Simulation summary

[r2SCAN+rVV10] GaAs(001)-β2(2×4), clean, reaction Zn(C2H5)2(g) → ZnC2H5* + C2H5* (dissociative adsorption; ZnC2H5 goes to the As atom and C2H5 to the Ga atom) at a threefold atom at the trench's edge and the dimer atom that it bears (bare Ga and bare As), surface cell area 2.55 nm²: zero-point vibrational energy (ZPVE) correction to the adsorption energy of the reactant before it reacts = -0.02 eV, difference in zero-point energy between the product and the separated reactants (product minus reactants) = 0.03 eV
[PBEsol on r2SCAN+rVV10 geometries] (0001)-oriented wurtzite AlN between shorted (111)-oriented platinum electrodes, 8 cation planes thick, fcc Pt strained to fit the film, abrupt single-domain model, with 1 N added for each outermost cation at its top interface, polarized away from the top interface (remark: not checked against measurements; an electrode reconstructed; an electrode reconstructed in the reference capacitor): n-type Schottky barrier shift at the top interface with respect to the stoichiometric case = 0.52 eV
[RPBE] single Sn adatom at a triangular-microfacet step edge (B step) on the (111) face of Pd (remark: the same calculation in r2SCAN+rVV10 missed its lab check on metal adatoms; the slab's magnetism may be an artefact): adsorption energy at the base of the step, with respect to an isolated atom (negative means binding) = -4.844 eV
[HSE06-D3(BJ)//r2SCAN+rVV10 with a CCSD(T) cluster correction] Ge(111), with one H on each top Ge atom, etch step (*Ge)GeH2(OH) + HCl(g) → *GeH + GeH2Cl(OH)(g) (HCl breaking the last Ge-Ge back bond), 1.25 nm² cell (remark: not checked against measurements): energy change on adsorption of the intact reactant (negative if bound) = -0.35 eV, reaction energy ΔEr (free reactants → free products) = -0.08 eV, reaction energy from separated reactants to adsorbed products = -0.37 eV, energy required to desorb the volatile reaction product = 0.29 eV